DFT results

diamond (C), substitutional Os (OsC), minimum-energy configuration at every charge state | HSE06 | defect level E(+1/0) − E$_v$, hydrostatic strain with ΔV/V₀ = -1.5%: 0.404 eV | defect level E(+1/0) − E$_v$, hydrostatic strain with ΔV/V₀ = +1.5%: 0.409 eV | charge transition level ε(+1/0) relative to the VBM at -2% biaxial strain in the (001) plane, most favorable defect orientation: 0.406 eV | charge transition level ε(+1/0) relative to the VBM at +2% biaxial strain in the (001) plane, most favorable defect orientation: 0.238 eV | thermodynamic transition level (+1/0) relative to the valence band maximum, uniaxial stress along [110] giving -1% strain, energetically preferred orientation: 0.391 eV | thermodynamic transition level (+1/0) relative to the valence band maximum, uniaxial stress along [110] giving +1% strain, energetically preferred orientation: 0.362 eV
HfO2 (space group Pca21), vacancy of Hf next to a vacancy of O, in its lowest form at each charge | HSE06 (remark: the supercell may bias an open shell's anisotropy; a doubtful electronic state; not checked against measurements) | defect level E(-2/-3) − E$_v$, hydrostatic strain with ΔV/V₀ = -1.5%: 5.153 eV | defect level E(-2/-3) − E$_v$, hydrostatic strain with ΔV/V₀ = +1.5%: 5.122 eV | (-2/-3) charge transition level above the VBM at -2% biaxial strain in the (001) plane: 5.226 eV | (-2/-3) charge transition level above the VBM at +2% biaxial strain in the (001) plane: 5.047 eV | (-2/-3) charge transition level above the VBM at -1% strain under uniaxial stress along [100]: 5.121 eV | (-2/-3) charge transition level above the VBM at +1% strain under uniaxial stress along [100]: 5.153 eV
monoclinic ordered Hf$_{0.5}$Zr$_{0.5}$O$_2$ (space group Pc), N–Al defect pair (NO–AlHf), ordered alloy, ground-state structure in each charge state | HSE06 (remark: the pair may not be bound; the supercell may bias an open shell's anisotropy; its two charges lie on unlike sites or axes; not checked against measurements) | defect level E(+1/-2) − E$_v$, hydrostatic strain with ΔV/V₀ = -1.5%: 2.446 eV | defect level E(+1/-2) − E$_v$, hydrostatic strain with ΔV/V₀ = +1.5%: 2.466 eV | (+1/-2) charge transition level above the VBM at -2% biaxial strain in the (001) plane: 2.415 eV | (+1/-2) charge transition level above the VBM at -1% strain under uniaxial stress along [100]: 2.437 eV | (+1/-2) charge transition level above the VBM at +1% strain under uniaxial stress along [100]: 2.468 eV
4H-SiC (space group P63mc), interstitial Si, in its lowest form at each charge | HSE06 (remark: not checked against measurements) | defect level E(+2/0) − E$_v$, hydrostatic strain with ΔV/V₀ = -1.5%: 2.372 eV | defect level E(+2/0) − E$_v$, hydrostatic strain with ΔV/V₀ = +1.5%: 2.293 eV | (+2/0) charge transition level above the VBM at -2% biaxial strain in the (001) plane: 2.274 eV | (+2/0) charge transition level above the VBM at +2% biaxial strain in the (001) plane: 2.213 eV | thermodynamic transition level (+2/0) relative to the valence band maximum, uniaxial stress along [100] giving -1% strain, energetically preferred orientation: 2.229 eV | thermodynamic transition level (+2/0) relative to the valence band maximum, uniaxial stress along [100] giving +1% strain, energetically preferred orientation: 2.272 eV
MgO, substitutional Mn on the Mg site (MnMg), minimum-energy configuration at every charge state | HSE06 (remark: the supercell may bias an open shell's anisotropy; not checked against measurements) | defect level E(+1/0) − E$_v$, hydrostatic strain with ΔV/V₀ = -1.5%: 2.715 eV | defect level E(+1/0) − E$_v$, hydrostatic strain with ΔV/V₀ = +1.5%: 2.620 eV | charge transition level ε(+1/0) relative to the VBM at -2% biaxial strain in the (001) plane, most favorable defect orientation: 2.836 eV | charge transition level ε(+1/0) relative to the VBM at +2% biaxial strain in the (001) plane, most favorable defect orientation: 2.625 eV | thermodynamic transition level (+1/0) relative to the valence band maximum, uniaxial stress along [110] giving -1% strain, energetically preferred orientation: 2.684 eV | thermodynamic transition level (+1/0) relative to the valence band maximum, uniaxial stress along [110] giving +1% strain, energetically preferred orientation: 2.616 eV
zinc-blende AlAs (space group F-43m), Al on As's site, in its lowest form at each charge | HSE06 (remark: not checked against measurements) | defect level E(0/-1) − E$_v$, hydrostatic strain with ΔV/V₀ = -1.5%: 1.162 eV | defect level E(0/-1) − E$_v$, hydrostatic strain with ΔV/V₀ = +1.5%: 1.157 eV | charge transition level ε(0/-1) relative to the VBM at -2% biaxial strain in the (001) plane, most favorable defect orientation: 1.153 eV | charge transition level ε(0/-1) relative to the VBM at +2% biaxial strain in the (001) plane, most favorable defect orientation: 0.998 eV | thermodynamic transition level (0/-1) relative to the valence band maximum, uniaxial stress along [110] giving -1% strain, energetically preferred orientation: 1.060 eV | thermodynamic transition level (0/-1) relative to the valence band maximum, uniaxial stress along [110] giving +1% strain, energetically preferred orientation: 1.147 eV
Si, Ga–Ga defect pair (GaSi–GaSi), minimum-energy configuration at every charge state | HSE06 | defect level E(0/-1) − E$_v$, hydrostatic strain with ΔV/V₀ = -1.5%: 0.533 eV | defect level E(0/-1) − E$_v$, hydrostatic strain with ΔV/V₀ = +1.5%: 0.577 eV | charge transition level ε(0/-1) relative to the VBM at -2% biaxial strain in the (001) plane, most favorable defect orientation: 0.453 eV | charge transition level ε(0/-1) relative to the VBM at +2% biaxial strain in the (001) plane, most favorable defect orientation: 0.442 eV | thermodynamic transition level (0/-1) relative to the valence band maximum, uniaxial stress along [110] giving -1% strain, energetically preferred orientation: 0.492 eV | thermodynamic transition level (0/-1) relative to the valence band maximum, uniaxial stress along [110] giving +1% strain, energetically preferred orientation: 0.536 eV
wurtzite AlN (space group P63mc), Ge on N's site, in its lowest form at each charge | HSE06 (remark: not checked against measurements) | defect level E(0/-1) − E$_v$, hydrostatic strain with ΔV/V₀ = -1.5%: 2.962 eV | defect level E(0/-1) − E$_v$, hydrostatic strain with ΔV/V₀ = +1.5%: 2.900 eV | (0/-1) charge transition level above the VBM at -2% biaxial strain in the (001) plane: 3.287 eV | (0/-1) charge transition level above the VBM at +2% biaxial strain in the (001) plane: 2.743 eV | thermodynamic transition level (0/-1) relative to the valence band maximum, uniaxial stress along [100] giving -1% strain, energetically preferred orientation: 3.049 eV | thermodynamic transition level (0/-1) relative to the valence band maximum, uniaxial stress along [100] giving +1% strain, energetically preferred orientation: 2.907 eV
wurtzite ZnO (space group P63mc), vacancy of Zn, in its lowest form at each charge | HSE06 (remark: not checked against measurements) | defect level E(-1/-2) − E$_v$, hydrostatic strain with ΔV/V₀ = -1.5%: 1.126 eV | defect level E(-1/-2) − E$_v$, hydrostatic strain with ΔV/V₀ = +1.5%: 1.150 eV | (-1/-2) charge transition level above the VBM at -2% biaxial strain in the (001) plane: 1.149 eV | (-1/-2) charge transition level above the VBM at +2% biaxial strain in the (001) plane: 1.133 eV | thermodynamic transition level (-1/-2) relative to the valence band maximum, uniaxial stress along [100] giving -1% strain, energetically preferred orientation: 1.124 eV | thermodynamic transition level (-1/-2) relative to the valence band maximum, uniaxial stress along [100] giving +1% strain, energetically preferred orientation: 1.123 eV
α-quartz GeO2 (space group P3121), Al on Ge's site, in its lowest form at each charge | HSE06 (remark: the supercell may bias an open shell's anisotropy; not checked against measurements) | defect level E(+1/0) − E$_v$, hydrostatic strain with ΔV/V₀ = -1.5%: 0.533 eV | defect level E(+1/0) − E$_v$, hydrostatic strain with ΔV/V₀ = +1.5%: 0.534 eV | (+1/0) charge transition level above the VBM at -2% biaxial strain in the (001) plane: 0.543 eV | (+1/0) charge transition level above the VBM at +2% biaxial strain in the (001) plane: 0.521 eV | thermodynamic transition level (+1/0) relative to the valence band maximum, uniaxial stress along [100] giving -1% strain, energetically preferred orientation: 0.531 eV | thermodynamic transition level (+1/0) relative to the valence band maximum, uniaxial stress along [100] giving +1% strain, energetically preferred orientation: 0.526 eV
alpha-Al$_2$O$_3$ (space group R-3c), vacancy–Ge defect pair (VO–GeAl), minimum-energy configuration at every charge state | HSE06 (remark: the supercell may bias an open shell's anisotropy; not checked against measurements) | defect level E(+1/0) − E$_v$, hydrostatic strain with ΔV/V₀ = -1.5%: 5.838 eV | defect level E(+1/0) − E$_v$, hydrostatic strain with ΔV/V₀ = +1.5%: 5.641 eV | (+1/0) charge transition level above the VBM at -2% biaxial strain in the (001) plane: 5.797 eV | (+1/0) charge transition level above the VBM at +2% biaxial strain in the (001) plane: 5.365 eV | thermodynamic transition level (+1/0) relative to the valence band maximum, uniaxial stress along [100] giving -1% strain, energetically preferred orientation: 5.766 eV | thermodynamic transition level (+1/0) relative to the valence band maximum, uniaxial stress along [100] giving +1% strain, energetically preferred orientation: 5.700 eV
monoclinic ZrO$_2$ (space group P2$_1$/c), vacancy–Mg defect pair (VO–MgZr), minimum-energy configuration at every charge state | HSE06 (remark: the supercell may bias an open shell's anisotropy; a doubtful electronic state; its two charges lie on unlike sites or axes; not checked against measurements) | defect level E(-1/-2) − E$_v$, hydrostatic strain with ΔV/V₀ = -1.5%: 4.934 eV | defect level E(-1/-2) − E$_v$, hydrostatic strain with ΔV/V₀ = +1.5%: 4.895 eV | (-1/-2) charge transition level above the VBM at -2% biaxial strain in the (001) plane: 5.060 eV | (-1/-2) charge transition level above the VBM at +2% biaxial strain in the (001) plane: 4.783 eV | (-1/-2) charge transition level above the VBM at -1% strain under uniaxial stress along [100]: 4.948 eV | (-1/-2) charge transition level above the VBM at +1% strain under uniaxial stress along [100]: 4.876 eV
c-BN, substitutional Ni on the B site (NiB), minimum-energy configuration at every charge state | HSE06 (remark: not checked against measurements) | defect level E(+1/0) − E$_v$, hydrostatic strain with ΔV/V₀ = -1.5%: 0.172 eV | defect level E(+1/0) − E$_v$, hydrostatic strain with ΔV/V₀ = +1.5%: 0.132 eV | charge transition level ε(+1/0) relative to the VBM at -2% biaxial strain in the (001) plane, most favorable defect orientation: 0.173 eV | charge transition level ε(+1/0) relative to the VBM at +2% biaxial strain in the (001) plane, most favorable defect orientation: 0.076 eV | thermodynamic transition level (+1/0) relative to the valence band maximum, uniaxial stress along [110] giving -1% strain, energetically preferred orientation: 0.169 eV | thermodynamic transition level (+1/0) relative to the valence band maximum, uniaxial stress along [110] giving +1% strain, energetically preferred orientation: 0.126 eV
beta-Ga$_2$O$_3$, substitutional Ca on the Ga site (CaGa), minimum-energy configuration at every charge state | HSE06 (remark: the supercell may bias an open shell's anisotropy; not checked against measurements) | defect level E(0/-1) − E$_v$, hydrostatic strain with ΔV/V₀ = -1.5%: 0.762 eV | defect level E(0/-1) − E$_v$, hydrostatic strain with ΔV/V₀ = +1.5%: 0.782 eV | (0/-1) charge transition level above the VBM at -2% biaxial strain in the (001) plane: 0.767 eV | (0/-1) charge transition level above the VBM at +2% biaxial strain in the (001) plane: 0.676 eV | (0/-1) charge transition level above the VBM at -1% strain under uniaxial stress along [100]: 0.768 eV | (0/-1) charge transition level above the VBM at +1% strain under uniaxial stress along [100]: 0.768 eV
cubic Y$_2$O$_3$, Y vacancy (VY), minimum-energy configuration at every charge state | HSE06 (remark: the supercell may bias an open shell's anisotropy; its two charges lie on unlike sites or axes; not checked against measurements) | defect level E(0/-3) − E$_v$, hydrostatic strain with ΔV/V₀ = -1.5%: 1.854 eV | defect level E(0/-3) − E$_v$, hydrostatic strain with ΔV/V₀ = +1.5%: 1.769 eV | charge transition level ε(0/-3) relative to the VBM at -2% biaxial strain in the (001) plane, most favorable defect orientation: 1.871 eV | charge transition level ε(0/-3) relative to the VBM at +2% biaxial strain in the (001) plane, most favorable defect orientation: 1.733 eV | thermodynamic transition level (0/-3) relative to the valence band maximum, uniaxial stress along [110] giving -1% strain, energetically preferred orientation: 1.835 eV | thermodynamic transition level (0/-3) relative to the valence band maximum, uniaxial stress along [110] giving +1% strain, energetically preferred orientation: 1.794 eV
alpha-quartz SiO$_2$, substitutional Cd on the Si site (CdSi), minimum-energy configuration at every charge state | HSE06 (remark: a doubtful state; the supercell may bias an open shell's anisotropy; depends on the cell's size; not checked against measurements) | defect level E(0/-1) − E$_v$, hydrostatic strain with ΔV/V₀ = -1.5%: 2.704 eV | defect level E(0/-1) − E$_v$, hydrostatic strain with ΔV/V₀ = +1.5%: 2.482 eV | (0/-1) charge transition level above the VBM at -2% biaxial strain in the (001) plane: 2.972 eV | thermodynamic transition level (0/-1) relative to the valence band maximum, uniaxial stress along [100] giving -1% strain, energetically preferred orientation: 2.788 eV | thermodynamic transition level (0/-1) relative to the valence band maximum, uniaxial stress along [100] giving +1% strain, energetically preferred orientation: 2.588 eV